Calculated properties

Compound	Symmetry	Case	Method	Remark	Result
C	Fd-3m, no. 227	boron–vacancy pair (BC–VC), charge 0, spin 1/2, about Cs symmetry, nucleus: C with 4 C at 1.51 to 1.56 Å, 1.51 Å from the atom with the most spin, mean of 2 alike	r2SCAN on HSE06 geometries	may be spin-contaminated	net spin on the atom (in its Voronoi cell) -0.004 electrons
Si	-	gallium–indium defect pair (GaSi–InSi), charge -1, spin 1/2, about C3v symmetry, nucleus: Si with 3 Si at 2.33 to 2.34 Å and 1 In at 2.52 Å, 4.2 Å from the atom with the most spin, mean of 3 alike	r2SCAN on HSE06 geometries	-	net spin on the atom (in its Voronoi cell) 0.031 electrons
zinc-blende SiGe	F-43m	interstitial Cu, an ordered alloy, charge 0, spin 1/2, about Td symmetry, nucleus: Ge with 4 Si at 2.40 Å, 4.81 Å from the atom with the most spin, mean of 4 alike	r2SCAN on HSE06 geometries	probably depends on the cell's size	net spin on the atom (in its Voronoi cell) 0.001 electrons
4H-SiC	-	oxygen–vacancy defect pair (OC–VC), 4H polytype, charge -1, spin 1/2, on the hexagonal site of C and the quasi-cubic site of C, about Cs symmetry, nucleus: Si with 3 C at 1.89 to 1.94 Å and 1 Si at 2.30 Å, 2.3 Å from the atom with the most spin	r2SCAN on HSE06 geometries	-	net spin on the atom (in its Voronoi cell) 0.010 electrons
Si2N2O	Cmc21, no. 36	oxygen–vacancy defect pair (ON–VSi), charge -2, spin 1/2, about C1 symmetry, nucleus: Si with 1 O at 1.63 Å and 3 N at 1.66 to 1.73 Å, 1.66 Å from the atom with the most spin	r2SCAN on HSE06 geometries	-	net spin on the atom (in its Voronoi cell) 0.005 electrons
hexagonal La2O3	P-3m1	vacancy of La, charge 0, spin 1/2, about C1 symmetry, nucleus: La with 7 O at 2.28 to 2.79 Å, 2.63 Å from the atom with the most spin	PBEsol on HSE06 geometries	a lower, rearranged state exists; the state is in doubt	net spin on the atom (in its Voronoi cell) -0.005 electrons
alpha-quartz SiO2	P3221	Ge on Si's site next to interstitial F, charge 0, spin 1/2, about C1 symmetry, nucleus: Si with 4 O at 1.60 to 1.63 Å, 2.93 Å from the atom with the most spin	PBEsol on HSE06 geometries	HSE06, which gave the structure, may spread the hole too far	net spin on the atom (in its Voronoi cell) 0.000 electrons
monoclinic HfO2	P21/c, no. 14	interstitial ruthenium (Ru(i)), charge +1, spin 1/2, about Ci symmetry, nucleus: Hf with 7 O at 2.07 to 2.26 Å and 1 Ru at 2.52 Å, 2.52 Å from the atom with the most spin, mean of 2 alike	HSE06 hybrid DFT	-	net spin on the atom (in its Voronoi cell) -0.005 electrons; net d spin on the atom (in its PAW sphere) -0.006 electrons